r2SCAN predicts that tetragonal Sr$_2$NiO$_3$F (I4mm, No. 107) (remark: the magnetic order is undecided) has a maximum local magnetic moment of 0.87 Bohr magnetons, a volume magnetization μ$_{0M}$ of 0.13 T, a Fermi-level spin polarization magnitude of 100 % and an E(lowest non-FM order) − E(FM) of 0.0 meV per magnetic atom. r2SCAN predicts that Bi7 Ga16 Re1 S32 (I4) (remark: the magnetic order is undecided) has a maximum local magnetic moment of 1.26 Bohr magnetons, a volume magnetization μ$_{0M}$ of 0.02 T and an E(lowest non-FM order) − E(FM) of 0.0 meV per magnetic atom. r2SCAN+rVV10 predicts that triclinic Hg$_8$Cd$_3$MnTe$_{12}$ (P1, No. 1) has a maximum local magnetic moment of 4.35 Bohr magnetons, a volume magnetization μ$_{0M}$ of 0.00 T and an E(lowest non-FM order) − E(FM) of -7 meV per magnetic atom. r2SCAN gives monoclinic Rb$_8$Li$_8$Mg$_7$CoO$_{16}$ (Cm, No. 8) (remark: the magnetic order is undecided) a maximum local magnetic moment of 2.36 Bohr magnetons, a volume magnetization μ$_{0M}$ of 0.06 T and an E(lowest non-FM order) − E(FM) of -1 meV per magnetic atom. r2SCAN predicts that tetragonal Ni$_2$Ir (I4/mmm, No. 139) has a maximum local magnetic moment of 0.87 Bohr magnetons, a volume magnetization μ$_{0M}$ of 0.73 T, a Fermi-level spin polarization magnitude of 37 % and an E(lowest non-FM order) − E(FM) of 32 meV per magnetic atom. r2SCAN gives rhombohedral YTi$_2$Fe$_9$ (R$\bar{3}$m, No. 166) a maximum local magnetic moment of 2.67 Bohr magnetons, a volume magnetization μ$_{0M}$ of 1.23 T and a Fermi-level spin polarization magnitude of 32 %. r2SCAN+rVV10 predicts that tetragonal CaFeC (P4/nmm, No. 129) has a maximum local magnetic moment of 1.10 Bohr magnetons, a volume magnetization μ$_{0M}$ of 0.00 T, a Fermi-level spin polarization magnitude of 0.00 % and an E(lowest non-FM order) − E(FM) of -18 meV per magnetic atom. r2SCAN+rVV10 gives Ag32Sn7ReSe32 (Cm) (remark: the magnetic order is undecided) a maximum local magnetic moment of 0.66 Bohr magnetons, a volume magnetization μ$_{0M}$ of 0.01 T, a Fermi-level spin polarization magnitude of 56 % and an E(lowest non-FM order) − E(FM) of -1 meV per magnetic atom. r2SCAN+rVV10 predicts that hexagonal MgCoOS (P6$_3$mc, No. 186) has a maximum local magnetic moment of 2.06 Bohr magnetons, a volume magnetization μ$_{0M}$ of 0.00 T and an E(lowest non-FM order) − E(FM) of -131 meV per magnetic atom. r2SCAN gives hexagonal Ba$_3$CoIr$_2$O$_9$ (P6$_3$/mmc, No. 194) a maximum local magnetic moment of 2.78 Bohr magnetons, a volume magnetization μ$_{0M}$ of 0.40 T, a Fermi-level spin polarization magnitude of 100 % and an E(lowest non-FM order) − E(FM) of 20 meV per magnetic atom. r2SCAN gives orthorhombic Mn$_5$GeSi$_2$ (Cmcm, No. 63) a maximum local magnetic moment of 3.36 Bohr magnetons, a volume magnetization μ$_{0M}$ of 1.60 T, a Fermi-level spin polarization magnitude of 6 % and an E(lowest non-FM order) − E(FM) of 25 meV per magnetic atom. r2SCAN predicts that hexagonal Cr$_4$GaAlC$_2$ (P$\bar{6}$m2, No. 187) has a maximum local magnetic moment of 1.42 Bohr magnetons, a volume magnetization μ$_{0M}$ of 0.00 T, a Fermi-level spin polarization magnitude of 0.00 % and an E(lowest non-FM order) − E(FM) of -74 meV per magnetic atom. r2SCAN gives Ruddlesden-Popper BaLa$_2$Fe$_2$O$_7$ a maximum local magnetic moment of 3.72 Bohr magnetons, a volume magnetization μ$_{0M}$ of 0.00 T and an E(lowest non-FM order) − E(FM) of -339 meV per magnetic atom. r2SCAN predicts that Ce3FeC3 (Cmcm) has a maximum local magnetic moment of 1.60 Bohr magnetons, a volume magnetization μ$_{0M}$ of 0.30 T, a Fermi-level spin polarization magnitude of 21 % and an E(lowest non-FM order) − E(FM) of 4 meV per magnetic atom. r2SCAN+rVV10 predicts that rhombohedral La$_6$IrO$_{12}$ (R$\bar{3}$, No. 148) has a maximum local magnetic moment of 1.22 Bohr magnetons, a volume magnetization μ$_{0M}$ of 0.00 T and an E(lowest non-FM order) − E(FM) of -1 meV per magnetic atom. r2SCAN+U predicts that double perovskite La$_2$NiIrO$_6$ has a maximum local magnetic moment of 1.66 Bohr magnetons, a volume magnetization μ$_{0M}$ of 0.09 T and an E(lowest non-FM order) − E(FM) of -8 meV per magnetic atom. r2SCAN gives triclinic Zn$_8$Ti$_7$TcN$_{16}$ (P1, No. 1) (remark: the magnetic order is undecided) a maximum local magnetic moment of 0.50 Bohr magnetons, a volume magnetization μ$_{0M}$ of 0.03 T and an E(lowest non-FM order) − E(FM) of 0.0 meV per magnetic atom. r2SCAN predicts that orthorhombic V$_3$Mn$_4$Al (Pmmm, No. 47) has a maximum local magnetic moment of 3.00 Bohr magnetons, a volume magnetization μ$_{0M}$ of 0.44 T and a Fermi-level spin polarization magnitude of 58 %. r2SCAN gives Mn6GeSi (P4/mmm) a maximum local magnetic moment of 3.55 Bohr magnetons, a volume magnetization μ$_{0M}$ of 0.26 T, a Fermi-level spin polarization magnitude of 70 % and an E(lowest non-FM order) − E(FM) of -193 meV per magnetic atom. r2SCAN gives rhombohedral Ba$_4$SnRu$_3$O$_{12}$ (R$\bar{3}$m, No. 166) (remark: the magnetic order is undecided) a maximum local magnetic moment of 1.14 Bohr magnetons and a volume magnetization μ$_{0M}$ of 0.00 T. r2SCAN gives tetragonal FeCo$_4$Ga$_5$ (P4/mmm, No. 123) a maximum local magnetic moment of 2.37 Bohr magnetons, a volume magnetization μ$_{0M}$ of 0.00 T, a Fermi-level spin polarization magnitude of 0.00 % and an E(lowest non-FM order) − E(FM) of -15 meV per magnetic atom. r2SCAN predicts that monoclinic Zr$_2$CoP (P2$_1$/m, No. 11) has a maximum local magnetic moment of 0.82 Bohr magnetons, a volume magnetization μ$_{0M}$ of 0.00 T, a Fermi-level spin polarization magnitude of 0.00 % and an E(lowest non-FM order) − E(FM) of -12 meV per magnetic atom. r2SCAN+U predicts that ScCr8Ti7F48 (P-1) (remark: the magnetic order is undecided) has a maximum local magnetic moment of 2.44 Bohr magnetons and a volume magnetization μ$_{0M}$ of 0.07 T. r2SCAN+rVV10 predicts that orthorhombic Sc$_7$Hg$_2$Te$_2$ (Imm2, No. 44) (remark: the magnetic order is undecided) has a maximum local magnetic moment of 0.18 Bohr magnetons, a volume magnetization μ$_{0M}$ of 0.09 T, a Fermi-level spin polarization magnitude of 2 % and an E(lowest non-FM order) − E(FM) of 2 meV per magnetic atom.